DFT results

We ran rev-vdW-DF2 on Pt_Mo in Mo(110) (site depth 2.1 Å) and found that its height of Pt above the clean surface's top atoms is -2.17 Å, its displacement of Pt from the lattice site is 0.04 Å, its distance from Pt to the nearest Mo is 2.76 Å, its Bader charge of Pt is -1.16 e and its largest displacement of a host atom is 0.14 Å.

When a single Pt_Si defect 2.5 Å beneath the Si-terminated t-WSi2(112) surface is calculated with rev-vdW-DF2 (remark: metastable, as a structure with a displaced host atom lies over 1 eV lower), the height of Pt above the clean surface's top atoms is -2.29 Å, the displacement of Pt from the lattice site is 0.28 Å, the distance from Pt to the nearest Si is 2.45 Å, the distance from Pt to the nearest W is 2.63 Å, the Bader charge of Pt is -1.17 e and the largest displacement of a host atom is 0.57 Å.

When Pt in place of one Pd atom in the top plane of the Pd(100) surface is calculated with rev-vdW-DF2, the height of Pt above the clean surface's top atoms is -0.07 Å, the displacement of Pt from the lattice site is 0.07 Å, the distance from Pt to the nearest Pd is 2.71 Å, the Bader charge of Pt is -0.19 e and the largest displacement of a host atom is 0.05 Å.

We ran rev-vdW-DF2 on Pt_Ru in Ru(10-10) (site depth 0.7 Å) and found that its height of Pt above the clean surface's top atoms is -0.57 Å, its displacement of Pt from the lattice site is 0.11 Å, its distance from Pt to the nearest Ru is 2.65 Å, its Bader charge of Pt is -0.51 e and its largest displacement of a host atom is 0.06 Å.

When Pt in place of one Si atom 2.7 Å below the Si-terminated IrSi(011) surface (axes b < a < c) is calculated with rev-vdW-DF2, the height of Pt above the clean surface's top atoms is -2.37 Å, the displacement of Pt from the lattice site is 0.29 Å, the distance from Pt to the nearest Si is 2.53 Å, the distance from Pt to the nearest Ir is 2.62 Å, the Bader charge of Pt is -0.40 e and the largest displacement of a host atom is 0.59 Å.

We ran rev-vdW-DF2 on Pt in place of one Nb atom 3.3 Å below the Si-terminated NbSi2(10-12) surface and found that its height of Pt above the clean surface's top atoms is -3.48 Å, its displacement of Pt from the lattice site is 0.21 Å, its distance from Pt to the nearest Si is 2.51 Å, its Bader charge of Pt is -1.16 e and its largest displacement of a host atom is 0.28 Å.